HfScPdAu3 (Imm2); PBEsol; D(E) averaged from about 0.4 eV below to about 0.4 eV above EF 0.340 states/eV per atom; VRH shear modulus G 60.22 GPa; Hill-averaged Young's modulus 160.6 GPa; max. Γ phonon freq. (computed cell) 236.1 cm^-1; enthalpy of mixing ΔH_mix from the P4mm end members Sc2PdAu3 and Hf2PdAu3 -19.55 meV per atom; Poisson's ratio νH in the Hill approximation 0.334
rhombohedral Cl3Sn (R-3); SCAN+rVV10; theoretical band-gap energy 3.00 eV